formula	symmetry	system	theory	remark	result
a single Ni adatom on Pd(100)	-	-	r2SCAN+rVV10	this method missed its lab check on metal adatoms; the slab's magnetism may be an artefact	ΔE$_{ads}$ from the free atom (negative = exothermic) -4.217 eV
amorphous phase of In-Ga-Zn-O with 1:1:4 cation stoichiometry	-	O atom (bonded to 1 In and 3 Zn; 3.78 Å from the defect) at an O vacancy (charge +2; the missing O was bonded to 1 In, 1 Ga and 2 Zn; nearest metals Zn at 2.1 Å, Zn at 2.3 Å, Ga at 2.3 Å, In at 2.6 Å and Ga at 2.9 Å)	r²SCAN	not checked against measurements; a learned potential made the glass; without the cell's charged background, about 0.2 eV higher per unit of positive charge; with the core hole its sign may differ	O 1s BE shift (initial state only) vs. mean O BE of the defect-free film 0.06 eV; O 1s binding energy shift in the initial-state approximation, relative to the same atom without the defect 0.07 eV
surface step AlH$_3$(N(CH$_3$)$_3$)* → H* + AlH$_2$(N(CH$_3$)$_3$)* on F-precovered Mo(110) (10.7 F per nm²)	-	1.12 nm² cell	harmonic transition-state theory on r2SCAN+rVV10//rev-vdW-DF2	the same calculation in rev-vdW-DF2 missed its lab check on clean surfaces' barriers; the layer rearranges into a higher form than its reference, and a lower one may exist; an adsorbed state may be short-lived; it may split as it lands; the layer has a lower arrangement that the search missed; may be too fast, as any rise to the separated fragments isn't counted	log10(k$_f$/s⁻¹) at 200 °C 12.7; log10(k$_f$/s⁻¹) at 300 °C 12.8; log10(k$_f$/s⁻¹) at 400 °C 12.9
(101) surface of α-cristobalite SiO$_2$ with 4.9 Q³ silanols/nm²	-	band of the O-H stretch of OH bonded to Si (one mode per cell) at the reacting site before the step O-SiMe3* + WF6 → O-WF5* + SiMe3F (earlier: SiMe3(NMe2) binds at O-H and loses NMe2 as HNMe2), 1.6 nm² cell	r2SCAN+rVV10	not checked against measurements	IR band intensity per simulation cell (electric field along the surface normal) 29 km/mol
theta-Al$_2$O$_3$	-	complex of a Si atom occupying an Al lattice site and a Ga atom occupying an Al lattice site, charge -1, C1 symmetry	PBEsol at r2SCAN's lattice	-	minimum Si-O bond distance at the defect site 1.659 Å
HfZrO4	Pc	Sc on Hf's site next to W on Hf's site, polar orthorhombic phase, Hf and Zr in alternate (001) planes, charge 0, spin 1/2, about C1 symmetry, nucleus: O with 1 W at 2.06 Å, 2 Zr at 2.17 to 2.30 Å and 1 Hf at 2.28 Å, 2.06 Å from the atom with the most spin	PBEsol on HSE06 geometries	-	¹⁷O A$_{iso}$ 1.31 MHz; ¹⁷O anisotropic HFCC A$_{aniso}$ (A∥ = A$_{iso}$ + 2A_aniso) -4.59 MHz; ¹⁷O NQCC -1.89 MHz; Voronoi atomic spin population ρ 0.042 electrons
the aqueous oxidation of the Si-Si bond of SiH(SiH3)2-SiH3 (a cluster model of silicon) by H2O2	-	1 further explicit water, etchant at 1 mol/L, an alternative to the lowest path found, one-step oxidation	PBE0-D3(BJ)/SMD//B3LYP-D4	this method missed its lab check	ΔG‡(25 °C, largest rise from reactants or any earlier minimum) 144.5 kJ/mol
fluorinated monoclinic HfO$_2$(-111) surface with 18.3 F atoms per nm²	-	one impact of a neutral 50 eV Kr atom, incident along the normal, aimed at a point 0.1 Å from the highest Hf atom, on a line that passes 0.54 Å from F 1.8 Å above the top and 0.10 Å from Hf at the top, slab at 0 K, depths below the host's highest atom, negative above it	r2SCAN molecular dynamics	one trajectory, not a mean	instantaneous projectile kinetic energy (t = 43.8 fs) 5.79 eV; instantaneous projectile kinetic energy (t = 55 fs) 2.33 eV; instantaneous projectile kinetic energy (t = 102.1 fs) 3.48 eV; instantaneous projectile kinetic energy (t = 125.1 fs) 3.94 eV; instantaneous projectile kinetic energy (t = 144.7 fs) 4.17 eV; instantaneous projectile kinetic energy (t = 186 fs) 4.24 eV
ZnO:Mo (P6₃mc) with [Mo] = 5.9×10²⁰ cm⁻³ (1.39% of Zn sites)	-	periodic array of neutral dopants, at the undoped r2SCAN lattice, site symmetry 3m, no spin-orbit coupling	TASK on r2SCAN geometries	not checked against measurements	ΔE$_V$ on doping (host-core aligned) -0.011 eV; unfolded weight at the valence band edge E$_v$ 91 %; Mo-projected weight of the valence-band edge 0.1 %; VBM exchange splitting ΔE$_{ex}$ (minority − majority) 0.002 eV; change in CBM energy due to doping, with the host atom cores as reference -0.062 eV; unfolded spectral weight of the conduction band minimum 98 %
reaction Rh(EtCp)(cod)* → Rh(cyclo[CH2CH2CHCHCH2CHCHCH])(EtCp)* + H* on Rh(111) precovered with 1.3 (EtCp) per nm²	-	1.57 nm² cell, cod: 1,5-cyclooctadiene	RPBE//rev-vdW-DF2	the reactant is unbound in this method, so this means little	forward barrier E$_a$,fwd, referenced to the adsorbed reactant 1.21 eV
Sb_3 cluster on the clean distorted cubic TaN(100) surface	-	lowest form found, unreacted with the surface	RPBE	the same calculation in r2SCAN+rVV10 missed its lab check; a soft, vacancy-free slab, unlike the real crystal	per-atom dissociation energy of the supported cluster into isolated adatoms 0.41 eV; energy to remove one atom from the cluster as an isolated adatom 0.49 eV
ZrC	Fm-3m, no. 225	B bound to the Zr vacancy, B next to 4 C, host C displaced off the lattice sites	r²SCAN	not checked against measurements; the lone vacancy reconstructs, with host C displaced off the lattice sites	binding energy of interstitial boron to the vacancy excluding ZPE (positive for attraction) 4.02 eV; ZPE-corrected binding energy of interstitial boron to the vacancy (positive for attraction) 4.05 eV